{"formula": "aqueous oxidation of the Si-Si bond of SiH2-SiH2 in the ring SiH2(SiH2)3 (a cluster model of amorphous silicon) by H2O2", "case": "concerted oxidation with 3 additional explicit waters, etchant concentration 1 mol L⁻¹", "xc": "ωB97M-V/SMD//B3LYP-D4", "remark": "this method missed its lab check", "Gibbs energy of the reactant complex relative to the separated reactants (25 °C) [kJ/mol]": 26.0, "Gibbs energy of the transition state relative to the separated reactants (2 Si-O bonds form, Si-Si breaks, O-O breaks and 3 H transfers, 25 °C) [kJ/mol]": 116.2, "Gibbs energy of the product complex relative to the separated reactants (25 °C) [kJ/mol]": -501.7}
{"formula": "amorphous SiO2 film surface with an areal OH density of 4.1/nm²", "case": "reaction O-H* + Ru(EtCp)(NC4H4) → O-Ru(NC4H4)* + EtCpH (Ru(EtCp)(NC4H4) = (ethylcyclopentadienyl)(pyrrolyl)ruthenium), slab cell with a surface area of 1.45 nm²", "xc": "optB88-vdW//r²SCAN+rVV10", "remark": "r2SCAN+rVV10 missed its lab check on barriers; a lower path may exist; one patch of a glass that a learned potential made; the reference surface relaxed to a lower form; the slab has a lower form", "transition-state energy (relative to the separated reactants) [eV]": -0.03}
{"formula": "interstitial oxygen in amorphous indium gallium oxide (In:Ga = 1:2)", "case": "site relaxing to an O–O peroxide dimer in the 0 charge state, with neighbors Ga at 1.95 Å and In at 2.18 Å on one end, two In at 2.14 and 2.15 Å on the other", "xc": "r²SCAN", "remark": "a learned potential made the glass; not checked against measurements, and a related check on crystals missed; a single hole may be bound too weakly; one site in one model; includes a lasting rearrangement of the glass", "transition level below conduction band (0/-1) [eV]": 0.40, "transition level below conduction band (-1/-2) [eV]": 1.32, "transition level above valence band (0/-1) [eV]": 1.59, "transition level above valence band (-1/-2) [eV]": 0.67}
{"formula": "clean W(110) surface", "case": "reaction HfCpCl3 → Hf(C5H5)Cl2* + Cl* (HfCpCl3 = trichloro(cyclopentadienyl)hafnium) at a full inhibitor layer of acetylacetone (enol) (bound by Hacac → C5H7O2* + ½ H2; 2.7 per nm²), less one molecule per cell,, 1.48 nm² supercell, gas pressure 10 Pa", "xc": "transition-state theory on r²SCAN+rVV10", "remark": "not checked against measurements; the product can fall back, so it assumes a further step that takes 1 s; with estimated vibrations", "log10 of the net rate per site in s⁻¹, ignoring competing reactions (150 °C)": -2.1, "log10 of the net rate per site in s⁻¹, ignoring competing reactions (250 °C)": -1.7, "log10 of the net rate per site in s⁻¹, ignoring competing reactions (350 °C)": -1.4}